{"compound": "hafnium zirconium titanium sulfide Hf₂ZrTi₂S₁₀", "space_group": "C2, monoclinic", "system": "freestanding sheet, 1 layer", "method": "rev-vdW-DF2", "remark": "doubtful", "conduction-band effective mass [m_0]": 0.50}
{"compound": "In₂AlGaAs₃Sb", "space_group": "Pm, monoclinic", "method": "DFT-LDA", "average distance from Ga to its 4 nearest neighbors [Å]": 2.508, "average distance from Al to its 4 nearest neighbors [Å]": 2.512}
{"compound": "indium gallium zinc oxide InGaZnO₄", "space_group": "R3m, rhombohedral", "system": "Zn-site Al (Al_{Zn}), 1 in 4", "method": "DFT-LDA", "remark": "doubtful: it includes the strain energy of another functional's geometry", "substitutional energy [eV]": -2.9}
{"compound": "hafnium titanium oxide HfTiO₄", "space_group": "Pmma, orthorhombic", "system": "(100) surface plane, 7.8 Å film", "method": "GGA-PBEsol", "calculated direct band gap [eV]": 2.823}
{"compound": "Sb4Se3Te3", "space_group": "P-1", "system": "neutral Te vacancy (3-fold site), 30-atom cell, from the pure elements", "method": "DFT-LDA", "defect formation enthalpy ΔHf [eV]": 1.4}
{"compound": "Sb₂SSeTe", "space_group": "R3m, rhombohedral", "system": "freestanding sheet, 3 layers", "method": "HSE06@PBE", "remark": "doubtful", "electron affinity (EA) [eV]": 4.3}
{"compound": "barium strontium titanium oxide BaSrTi₂O₆", "space_group": "Amm2, orthorhombic", "system": "Ti-site Ni (Ni_{Ti}), 1 in 8", "method": "GGA-PBEsol", "calculated largest energy gap near the Fermi level [eV]": 0.588, "calculated E_gap (HOMO-LUMO) [eV]": 0.294, "expt.": "Ba0.5Sr0.5TiO3 (alloy, Pm-3m): optical gap 3.05 eV (film, spin-coated at 5500 rpm on Si, annealed at 850 C, Tauc plot from reflectance)"}
{"compound": "omega-WB₂", "system": "neutral W vacancy (V_{W}), 48-atom cell, B-rich", "method": "r2SCAN meta-GGA", "defect formation enthalpy ΔHf [eV]": 1.0}
{"compound": "HfZr₂CN₂", "space_group": "P3m1, trigonal", "system": "neutral Zr vacancy (V_{Zr}) (next to 6 N), 24-atom cell", "method": "r2SCAN meta-GGA", "N(E) within ~0.4 eV of EF [states/eV per atom]": 0.175}
{"compound": "Ga₃AlAs₃Sb", "space_group": "Cm, monoclinic", "method": "GGA-PBEsol", "cell volume per atom [Å3/atom]": 24}
{"compound": "osmium tin oxide Os₃Sn₁₅O₁₄", "space_group": "Cm, monoclinic", "system": "neutral Sn vacancy (V_{Sn}) (site 5 of 11), 32-atom cell, from the pure elements", "method": "GGA-PBEsol", "remark": "doubtful", "defect formation enthalpy ΔHf [eV]": 5.1}
{"compound": "titanium tantalum niobium boride Ti₂TaNbB₈", "space_group": "Pmmm, orthorhombic", "method": "GGA-PBEsol", "cell volume per atom [Å3/atom]": 9}
{"compound": "Bi₄Se₃SCl₄", "space_group": "Pm, monoclinic", "method": "DFT-LDA", "remark": "doubtful: it includes the strain energy of another functional's geometry", "ΔH_mix relative to BiSCl (Pnma) and BiSeCl (Pnma) [meV atom⁻¹]": 3.171}
{"compound": "platinum telluride PtTe", "space_group": "R3̄m, rhombohedral", "system": "(101̄1) surface plane, 6.8 Å film", "method": "PW91", "N(E) within ~0.2 eV of EF [states/eV per atom]": 0.452}
{"compound": "cesium platinum carbide Cs₂PtC₂", "space_group": "P3̄m1, trigonal", "system": "Pt-site Cu (Cu_{Pt}), 1 in 6", "method": "HSE06 hybrid DFT", "calculated largest energy gap near the Fermi level [eV]": 1.625, "calculated E_gap (HOMO-LUMO) [eV]": 0.000}
{"compound": "indium aluminum antimonide InAlSb₂", "space_group": "P3m1, trigonal", "method": "GGA-PBEsol", "cell volume per atom [Å3/atom]": 32}
{"compound": "In2AlAs2Sb", "space_group": "P3m1", "method": "GGA-PBEsol", "elastic constant C44 [GPa]": 22.78, "νH": 0.294, "calculated Vickers hardness (empirical relation) [GPa]": 3.900, "polycrystalline longitudinal sound velocity [km/s]": 4.160, "S-wave velocity of the polycrystalline material [km/s]": 2.247, "ΘD (elastic) [K]": 244.2}
{"compound": "rock-salt BaS(110) slab", "space_group": "Fm3̄m, cubic", "system": "13.7 Å film", "method": "GGA-PBE", "ionization potential (IP) [eV]": 3.9, "expt.": "BaS (cubic, Fm-3m): ionisation energy 4.9 eV (298 K, photoelectric threshold)"}
{"compound": "titanium molybdenum nitride TiMoN₂", "space_group": "P6̄, hexagonal", "system": "Mo-site In (In_{Mo}) (site 1 of 3), 1 in 9", "method": "GGA-PBEsol", "N(E) within ~0.4 eV of EF [states/eV per atom]": 0.216}
{"compound": "chromium germanide Cr₃Ge₂", "space_group": "P6̄m2, hexagonal", "system": "Ge-site Si (Si_{Ge}) (3-fold site), 1 in 12", "method": "r2SCAN meta-GGA", "substitutional energy [eV]": -0.5}
{"compound": "CrAsBr", "space_group": "P3m1, trigonal", "system": "freestanding sheet, 4 layers", "method": "rev-vdW-DF2", "remark": "doubtful", "N(E) within ~0.2 eV of EF [states/eV per atom]": 0.302, "spin polarisation near the Fermi level [%]": 64.04}
{"compound": "Pd2TeSe3", "space_group": "P21", "system": "sheet, 2 layers", "method": "optB88-vdW", "remark": "doubtful", "electron affinity (EA) [eV]": 4.4}
{"compound": "hafnium carbide HfC", "system": "(001)-oriented slab, about 12 Å thick, with Nb for the outermost Hf", "method": "GGA-PBEsol", "mean NN distance [Å]": 2.175, "thickness excluding van der Waals radii [Å]": 9.067, "substituent–host NN distance in the slab [Å]": 2.034}
{"compound": "TaTi3Si4", "space_group": "Pmmm", "system": "neutral Ti vacancy (site 1 of 3), 32-atom cell, from the pure elements", "method": "GGA-PBE", "defect formation enthalpy ΔHf [eV]": 2.0}